r2SCAN with HSE06's shift gives amorphous SiAlON (33.3 at.% Si, 6.8 at.% Al, 26.4 at.% O and 33.6 at.% N) (remark: a learned potential made the glass) a computed optical gap E_opt from Tauc extrapolation of 5.099 eV and a n(633 nm) of 1.841.
r2SCAN with HSE06's shift predicts that amorphous hafnium aluminum zirconium oxide (Hf0.57Al0.31Zr0.12O1.845) (remark: a learned potential made the glass) has a computed optical gap E_opt from Tauc extrapolation of 5.410 eV and a n(633 nm) of 2.012.
r2SCAN with HSE06's shift gives amorphous aluminum magnesium oxide (Al0.64Mg0.36O1.32) (remark: a learned potential made the glass) a computed optical gap E_opt from Tauc extrapolation of 4.996 eV and a n(633 nm) of 1.654.
r2SCAN with HSE06's shift predicts that amorphous Zr-doped SiO2 (18 cation % Zr) (remark: a learned potential made the glass) has a computed optical gap E_opt from Tauc extrapolation of 6.054 eV and a n(633 nm) of 1.563.